DFT results

Sm6Co2Ga (space group Immm) | r2SCAN | elastic stiffness C44: 23.1 GPa | elastic stiffness C55: 18.4 GPa | elastic stiffness C66: 25.0 GPa
Y6NiIn2 (space group P-62m) | r2SCAN | elastic stiffness C11: 89.9 GPa | elastic stiffness C12: 43.3 GPa | elastic stiffness C13: 39.4 GPa | elastic stiffness C33: 90.1 GPa | elastic stiffness C44: 38.0 GPa
Ti3Pd4Al2 (space group C2/m) | r2SCAN | elastic stiffness C46: -16.9 GPa
MnTaSe4 (space group C2/m) | r2SCAN+rVV10 | elastic stiffness C11: 43.3 GPa | elastic stiffness C12: 13.4 GPa | elastic stiffness C13: 25.9 GPa | elastic stiffness C22: 107 GPa | elastic stiffness C23: 25.8 GPa | elastic stiffness C33: 75.6 GPa